Simulation summary

Hf3Sr2O8 (space group C2/m, no. 12) | r2SCAN meta-GGA (remark: without LO-TO splitting) | highest optical phonon frequency at Γ: 662 cm⁻¹
SrLaAl3O7 (space group Cmm2), (201) surface | r2SCAN meta-GGA (remark: may be polar) | surface energy σ: 1.50 J/m^2
Sr2CuTeO6 (space group I4/m) | r2SCAN+rVV10 | electron DOS mass: 2.23 m₀ | DOS effective mass md* for holes: 1.27 m₀ | minimum CB to CB+1 separation ΔE_min around the CBM: 3.71 eV | lightest principal electron mass: 1.24 m₀ | electron effective mass in the heaviest direction: 2.98 m₀ | energy of the lowest opposite-spin conduction state above the conduction band minimum: 1.42 eV
Zr4GeN2 (space group Cmcm, no. 63) | r2SCAN meta-GGA | magnetic moment: 0.00 μB per atom
Hg2Pd3Ba (space group P6/mmm, no. 191) | r2SCAN meta-GGA | shear elastic modulus: 37 GPa | tensile modulus: 98 GPa
Rb3Y(BO3)2 (space group Pnnm) | an optimally tuned hybrid (PBE-based) | tuned fraction of short-range exact exchange: 32.0 % | position variance ⟨r²⟩ − ⟨r⟩² of the tuning Wannier function: 2.24 Å²
orthorhombic plumbous oxide, Rb atom occupying a Pb lattice site | r2SCAN+rVV10, against HSE06's band edges | EA − EV: 0.56 eV | min(ET − EV, EC − ET) for the deepest defect level: 0.56 eV
HgAg2SiTeS3 (space group Cm, no. 8), (010) slab | the study of adsorption in HSE06+D4 (starting from r2SCAN+rVV10's structures) | CO adsorption energy (HSE06+D4): -0.46 eV
Au2SiO3 (space group P212121) | r2SCAN meta-GGA | cell volume per atom: 14.3 Å3/atom
SnSc2Sb (space group Cmcm, no. 63) | r2SCAN meta-GGA | E_f: -0.89 eV per atom
BiScSe3 (space group Pnma) | HSE06 hybrid DFT | calculated lowest direct bandgap: 1.82 eV | calculated band gap in the presence of spin-orbit coupling: 1.32 eV
Ba3Ge2Se7 (space group P21/c, no. 14), (10-2) slab | r2SCAN+rVV10 | surface energy σ: 0.49 J/m^2
Ta2HfSc3N6 (space group Cmcm, no. 63), neutral N vacancy | r2SCAN meta-GGA | total magnetic moment difference (cell with one vacancy minus perfect cell): 0.00 Bohr magnetons
CdZn4S5 (space group P3m1), (11-20) surface | HSE06, as a correction to r2SCAN+rVV10 | HSE06 ionization potential of the most stable surface: 6.31 eV | HSE06 electron affinity: 3.65 eV
ordered ZnTe0.8Se0.2 (space group P3m1, no. 156), Sb atom occupying a Te lattice site | r2SCAN+rVV10, against HSE06's band edges (remark: with a trapped carrier that spread in a larger cell) | min(ET − EV, EC − ET) for the deepest defect level: 0.74 eV | EA − EV: 0.74 eV
α-Ga4GeO8 (space group C2/m, no. 12) | r2SCAN meta-GGA | magnetic moment: 0.00 μB per atom
B2 CoTi | r2SCAN meta-GGA | elongation of the Wulff shape: 1 | ECS flatness: 1 | weighted surface energy of the Wulff shape: 2.345 J/m^2 | energy of formation of a 5 nm nanocrystal: -0.155 eV per atom | sphericity of the equilibrium crystal shape: 0.93
NbTiBiO6 (space group Pna21, no. 33) | r2SCAN+U | bulk modulus B0: 135 GPa
dialuminum triselenide (Al2Se3) (space group P-3m1, no. 164) | HSE06 hybrid DFT | calculated lowest direct bandgap: 1.90 eV [observed: Al2Se3 (wurtzite, P63mc): band gap 3.1 eV (298 K)]
Zr3GeO (space group Cmcm) | r2SCAN+rVV10 | magnetic moment: 0.00 μB per atom
NiTi2Si2 (space group C2/m, no. 12) | r2SCAN meta-GGA | cell volume per atom: 13.8 Å3/atom
Fe4Ir (space group I4/m) | r2SCAN meta-GGA | magnetic moment: 2.40 μB per atom
Sc2Ni3P4 (space group P-4m2), (104) surface, no spin | r2SCAN meta-GGA | surface energy σ: 1.29 J/m^2
MoCa2O5 (space group P1, no. 1) | HSE06 hybrid DFT | magnetic moment: 0.00 μB per atom